GGA-PBEsol run on monoclinic CsRbO2Cl in #8 finished: density of states within about 0.2 eV of the Fermi level = 1.819 states/eV per atom
GFN1-xTB (tight binding) run on tetragonal B3N2P in #119 finished: bulk modulus = 277 GPa
r²SCAN run on orthorhombic RhPt2Zn in #65 finished: volume = 14.4 Å³ per atom
r2SCAN0 run on tetragonal Rb4GaBr5 in #79, on the lattice of K4GaBr5 finished: calculated smallest direct gap = 5.197 eV